Simulation summary

| crystal | system | method | remark | vibration angle of the defect's Si atom from a ⟨111⟩ direction [degrees] |
|---|---|---|---|---|
| InP (indium(III) phosphide) | P-Si pair (P$_{In}$–Si$_{In}$), charge +1, Cs symmetry, local vibrational mode: the 8th highest of 10 found about its light atoms, in a phonon gap | r2SCAN | the defect has a further local mode, which wasn't calculated; further local modes may be missing | 16 |